DFT results

Within HSEsol, SrPb2MgNb2O9 (No. 164) (remark: doubtful: it includes the strain energy of another functional's geometry) is found to have an alloy formation enthalpy from the P-3m1 parent compounds Sr3MgNb2O9 and Pb3MgNb2O9 of -1.726 meV atom⁻¹.
Sr2PbMgNb2O9 (No. 164) was studied in MACE-MPA-0 (machine-learned potential) (remark: doubtful: the cell and its end members may not have kept one structure), where its alloy formation enthalpy from the P-3m1 parent compounds Sr3MgNb2O9 and Pb3MgNb2O9 equals -1.537 meV atom⁻¹.